Calculated properties

Crystal & Space group & Functional & Remark & Electron effective mass [m_e] \\
\hline
NaInTe$_2$ & P$\bar{3}$m1, no. 164 & BEEF-vdW & - & 0.33 \\
Ag$_3$In$_2$GaO$_6$ & C2/m, no. 12 & PBEsol+D3(BJ) & - & 0.29 \\
MgHg$_2$Zn$_5$Te$_8$ & P3m1, no. 156 & TASK & - & 0.13 \\
MgZnCd$_5$O$_7$ & Cm, no. 8 & DFT-r2SCAN & - & 0.12 \\
BiFeB$_2$O$_6$ & R$\bar{3}$, no. 148 & PBEsol+SOC & not the ground state & 1.85 \\
LaMnAsO$_6$ & P312, no. 149 & MS0 & - & 1.15 \\
LaYNb$_2$O$_8$ & I$\bar{4}$, no. 82 & DFT-r2SCAN & doubtful & 3.38 \\
RbMgN$_3$O$_6$ & R3, no. 146 & DFT (LDA) & - & 3.34 \\
Mg$_2$Zn$_2$SnPbO$_8$ & C2/m, no. 12 & HSE12 & - & 0.29 \\
GaSc$_2$Al$_2$N$_5$ & C2, no. 5 & HISS & - & 0.97 \\
chalcopyrite zinc silicon nitride & - & LDA+U & - & 0.38 \\
Cd$_5$ZnSe$_2$Te$_4$ & P3m1, no. 156 & DFT-r2SCAN & - & 0.09 \\